First-principles data

At the r2SCAN+rVV10 level, the reaction N-GaMe2* + H → N-GaMe* + CH4 (ligand's removal by a hydrogen atom; following N-H* + GaMe3 → N-GaMe2* + CH4; the grafted Ga is bonded to one N and one NH2 of the surface) on GaN(10-10) surface with every top-layer Ga capped by one NH2 and every top-layer N capped by one H (0.99 nm² surface cell) (remark: not checked against measurements) shows a reaction energy (from the separated reactants to the separated products) of -1.32 eV, a reaction energy (from the separated reactants to the separated products, at the best site found) of -1.37 eV, a reaction energy (from the separated reactants to the adsorbed products, before desorption) of -1.49 eV and a desorption energy of the gaseous product of 0.16 eV.

According to optB88-vdW//r2SCAN+rVV10, the reaction N-H* + Hf(MeCp)2Me(OMe) → N-Hf(MeCp)2(OMe)* + CH4 (Hf(MeCp)2Me(OMe) = methoxo(methyl)bis(methylcyclopentadienyl)hafnium) at a full inhibitor layer of acetylacetone (enol) (bound by Hacac + NH2* → C5H7O2* + NH3; 3.4 per nm²), less one molecule per cell, on amorphous Si3N4 with 4.3 NH2 and 4.3 NH per nm² (1.16 nm² cell) (remark: not checked against measurements; its edge-sharing tetrahedra may be unusually reactive; one patch of a glass that a learned potential made; the separated products may be too high; the slab has a lower form) has a reaction energy (from the separated reactants to the separated products) of -0.39 eV.

At the RPBE//rev-vdW-DF2 level, the formation of COH* and H* from adsorbed CHOH on (010)-oriented ScSi with Sc/Si surface termination (Miller indices for c < a < b) (remark: not checked against measurements; the program warned about an electronic state) shows a reaction energy (each species adsorbed separately) of 0.19 eV.

At the r2SCAN+rVV10//rev-vdW-DF2 level, the surface reaction CO* → C* + O* over the Al-terminated (100) plane of RuAl (remark: not checked against measurements) shows a reaction energy (each species adsorbed separately) of -0.29 eV.

According to r2SCAN+rVV10//rev-vdW-DF2, the elementary step CCHCHCCHC* → CCHCHC* + CHC* on Ru(0001) at an O precoverage of 9.8 nm⁻² (surface cell area 1.02 nm²) (remark: not checked against measurements) has a reaction energy (each species adsorbed separately) of 0.41 eV.

At the HSE06-D3(BJ)//r2SCAN+rVV10 level, the etch step (*Si)SiF3 + F2(g) → *SiF + SiF4(g) (F2 breaking the last Si-Si back bond; once the site has reacted with 2 HF) on Si(111), with one H on each top Si atom (1.15 nm² cell) (remark: not checked against measurements) shows a reaction energy (from the separated reactants to the separated products) of -7.89 eV.

At the ωB97M-V//r2SCAN+rVV10 with a CCSD(T) cluster correction level, the reaction SiH2Cl* + H* → SiH2* + HCl(g) (elimination from an adsorbed fragment; the group's Cl leaves with the other site's H, and its Si atom bonds to that site) at two neighbouring atoms of a step's edge (Si-SiH2Cl and Si-H) on otherwise H-covered 4H-SiC(000-1) with bilayer steps (2.62 nm² cell) (remark: not checked against measurements) shows a reaction energy (to the separated products) of 2.48 eV, a reaction energy (to the adsorbed products, before desorption) of 2.24 eV and a desorption energy of the gaseous product of 0.24 eV.

At the optB88-vdW//rev-vdW-DF2 level, the reaction Ta(N(CH3)2)2* + H* → Ta(N(CH3)2)* + HN(CH3)2* on Al-terminated Al3Ta(110) (remark: this method puts whole depositions too far uphill) shows a reaction energy (each species adsorbed separately) of 0.41 eV.

According to rev-vdW-DF2//r2SCAN+rVV10, the ligand transfer O* + CCl4 → O-CCl3* + Cl*, which hands Cl to a top Sn atom (originally bonded to 5 O) on bare rutile SnO2(110) (1.29 nm² cell) (remark: not checked against measurements; other bonds change too; sensitive to the slab's thickness) has a reaction energy (from the separated reactants to the product) of -3.02 eV.

According to optB88-vdW//r2SCAN+rVV10, the reaction Hf(NMe2)4 → C8H23HfN4* + H* (by C-H scission; Hf(NMe2)4 = tetrakis(dimethylamido)hafnium) at a full inhibitor layer of ethanethiol (bound by EtSH → C2H5S* + ½ H2; 6.1 per nm²), less one molecule per cell, on Cu(111) (clean surface) (1.48 nm² supercell) (remark: not checked against measurements; a product has no bond to the surface, and might desorb) has a reaction energy (from the separated reactants to the adsorbed products) of 0.03 eV.

At the optB88-vdW//rev-vdW-DF2 level, the reaction Ir(EtCp)(chd)* + O* → Ir(cyclo[CH2CHCHCHCHCH])(EtCp)* + OH* on Ir(111) (chd: 1,3-cyclohexadiene) (remark: this method puts whole depositions too far uphill) shows a reaction energy (each species adsorbed separately) of -2.26 eV.

At the HSE06-D3(BJ)//r2SCAN+rVV10 level, the reaction NH2* + H* → NH3(g) (recombinative desorption) at an adatom and the nearest rest atom (N-H and In-NH2) on otherwise H-terminated InN(0001)-(2×2) with N adatoms (1.30 nm² surface cell) (remark: not checked against measurements; a structure isn't fully relaxed) shows a reaction energy (to the separated products) of 2.86 eV and a desorption energy of the gaseous product of 1.18 eV.

According to rev-vdW-DF2//r2SCAN+rVV10, the reaction [C4H9O3P]H* + Ru(EtCp)2 → [C4H9O3P]Ru(EtCp)* + EtCpH (Ru(EtCp)2 = bis(ethylcyclopentadienyl)ruthenium) at a full inhibitor layer of butylphosphonic acid (bound by BuPO3H2 + OH* → PC4H10O3* + H2O; 4.7 per nm²), less one molecule per cell, on amorphous Ta2O5 with 4.7 OH per 100 Å² of surface (1.27 nm² supercell) (remark: not checked against measurements; one patch of a glass that a learned potential made; the reference layer relaxed to a lower form; the slab has a lower form) has a reaction energy (from the separated reactants to the adsorbed products) of 0.41 eV.

According to ωB97M-V//r2SCAN+rVV10, the reaction [C4H10O3P]H* + HfI4 → [C4H10O3P]HfI3* + HI at a full inhibitor layer of butylphosphonic acid (bound by BuPO3H2 + OH* → PC4H10O3* + H2O; 3.3 per nm²) on amorphous HfO2 with 6.7 OH per 100 Å² of surface (1.19 nm² supercell) (remark: not checked against measurements; one patch of a glass that a learned potential made) has a reaction energy (from the separated reactants to the adsorbed products) of -1.35 eV and a reaction energy (from the separated reactants to the separated products) of -0.80 eV.

At the r2SCAN+rVV10//rev-vdW-DF2 level, SiCl3* → SiCl2* + Cl* on the Si-terminated (10-11) surface of hexagonal MoSi2 (remark: not checked against measurements) shows a reaction energy (each species adsorbed separately) of -0.97 eV.

According to optB88-vdW//rev-vdW-DF2, surface decomposition of CH3CHCH3* to CH3CHCH2* + H* on the Al termination of Al3Ti(110) (remark: not checked against measurements) has a reaction energy (each species adsorbed separately) of 0.53 eV.